Computed values

When AlHCp adsorbed on Al-terminated θ-CuAl2(001) is calculated with rev-vdW-DF2, the nearest-neighbor distance from adsorbate Al to surface Al is 2.60 Å, the shortest adsorbate-to-substrate H–Al bond distance is 1.72 Å, the longest aluminum-carbon bond length in the adsorbate is 2.45 Å, the longest intra-adsorbate C-C bond length is 1.43 Å and the Al–H bond length in the adsorbate is 1.86 Å.
We ran rev-vdW-DF2 on Al(N(CH3)2)I adsorbed on Al/Sc-terminated Al3Sc(111) and found that its nearest-neighbor distance from adsorbate Al to surface Al is 2.63 Å, its shortest adsorbate-to-substrate Al–Sc bond distance is 2.84 Å, its shortest adsorbate-to-substrate N–Sc bond distance is 2.36 Å, its Al–N bond length in the adsorbate is 1.90 Å, its C–N bond length in the adsorbate is 1.48 Å and its Al–I bond length in the adsorbate is 2.52 Å.